Compound; Space group; System; Functional; Remark; Result
Y₄Ag₃Zn; No. 123; +2% isotropic strain within the (001) plane; r2SCAN meta-GGA; -; "a-axis length 3.680 Å; unit-cell edge length c 14.15 Å; crystallographic density Dx 6.453 g/cm^3; mean nearest-neighbor separation 3.138 Å; smallest first-neighbour distance of yttrium 3.114 Å; longest center-to-vertex distance in the Y coordination polyhedron 3.680 Å"
Rb4OsO4; C2/m; -; TPSS; -; max. atomic spin moment ms 1.294 Bohr magnetons
YSc₂Sn₄; No. 71; -; r2SCAN meta-GGA; -; D(E) averaged from about 0.2 eV below to about 0.2 eV above EF 0.490 states/eV per atom
FeMn₂PtNi₄; No. 47; -; HSE06 hybrid DFT; "not the ground state; doubtful: it relaxed to a cell whose proportions differ from the given one's by over 8%"; calculated band gap Eg 0.0 eV
Ca₂Fe₂Pb₂C; No. 12; -; r2SCAN meta-GGA; doubtful: it includes the strain energy of another functional's geometry; E_form 0.0 eV per atom
Mn₅B₃; No. 140; -; MACE-MPA-0 (machine-learned potential); without LO-TO splitting; top zone-centre optical mode 686 cm-1
BaLaFeRuO₆; No. 113; -; r2SCAN meta-GGA; -; E_form -2.4 eV per atom
Ru2NiAl; Fm-3m; -; WC; doubtful: it includes the strain energy of another functional's geometry; E_form -0.2 eV per atom
Re3FePdNi3; P4mm; -; SevenNet-l3i5 (machine-learned potential); -; E_form 0.1 eV per atom
Co₅Pd; No. 123; +3% isotropic strain within the (110) plane; DFT-LDA; -; "D(E) averaged from about 0.2 eV below to about 0.2 eV above EF 1.169 states/eV per atom; spin polarization near the Fermi level -70.38 %; max. atomic spin moment ms 1.697 Bohr magnetons"
Rb₂CaMgSb₂; No. 115; -0.5% [001] uniaxial strain; DFT (PBEsol); -; "E_strained − E_unstrained 0.080 meV atom⁻¹; uniaxial stress σ (positive in tension) -0.128 GPa"
Ag2Au6GeSb; C2; on the lattice of Ag2Au6InSb; DFT (PBEsol); -; "mean nearest-neighbor separation 2.878 Å; Ge-site bond length averaged over the 12 nearest neighbours 2.931 Å"
Bi2O2Te; I4/mmm; -; HSEsol; -; V/N 19 Å^3/atom
Ta₂MoOs; No. 225; keeping the Ta₂MoFe lattice; HSE06 hybrid DFT; -; calculated band gap Eg 0.0 eV
NaLiZnTe₂; No. 156; +1.5% isotropic strain within the (0001) plane; r2SCAN meta-GGA; -; "hole effective mass mh* harmonically averaged over directions 0.453 m_e; E_strained − E_unstrained 2.491 meV atom⁻¹; mean in-plane stress (negative in compression) 1.018 GPa"
Cu₂Co₂TeO₆; No. 12; -; r2SCAN+rVV10; -; calculated band gap Eg 0.7 eV